Ti2SSe3 (P21/m) / HSE06 (remark: doubtful: it includes the strain energy of another functional's geometry) / heat of formation -1.19 eV atom⁻¹
Sn4PbSe5 (C2/m, no. 12), biaxially strained by +2.4% in the (001) plane, cell otherwise fixed / PBEsol / calculated bandgap energy 0.00 eV
CaFe3O4 (Pm-3m), spins parallel / PBEsol / volume per atom 10.5 Å3/atom
MnTiHfCa3O9 (P3m1, no. 156) / mBJ / calculated bandgap energy 2.77 eV